First-principles data

1. AlSbF8 (space group C2/m): r²SCAN shear elastic modulus 26 GPa, elastic modulus 64 GPa
2. Li2B3O4N (space group I-4m2): r²SCAN shear elastic modulus 119 GPa, elastic modulus 301 GPa
3. Mn3BC (space group Cmcm): r²SCAN shear elastic modulus 127 GPa, elastic modulus 308 GPa
4. Ga8GeAs6Te (space group F-43m): r²SCAN shear elastic modulus 43 GPa, elastic modulus 106 GPa
5. Mg7Fe22O40 (space group Cm): r²SCAN+U shear elastic modulus 72 GPa, elastic modulus 189 GPa
6. NiP (space group Cmc2_1): r²SCAN shear elastic modulus 79 GPa, elastic modulus 206 GPa
7. Ta27Os16C26 (space group P-3), spin-unpolarized: r²SCAN shear elastic modulus 176 GPa, elastic modulus 451 GPa
8. Zr2Fe17 (space group P6_3/mmc): r²SCAN shear elastic modulus 73 GPa, elastic modulus 190 GPa
9. CoRuAs4 (space group P2/m): r²SCAN shear elastic modulus 111 GPa, elastic modulus 267 GPa
10. LiNiO2 (space group P2_1/c): r²SCAN+U shear elastic modulus 83 GPa, elastic modulus 208 GPa
11. ThMn4C4 (space group I4/m): r²SCAN shear elastic modulus 104 GPa, elastic modulus 259 GPa
12. Mn2InGaAl2Te6Se2 (space group Pm): r²SCAN+rVV10 shear elastic modulus 17 GPa, elastic modulus 43 GPa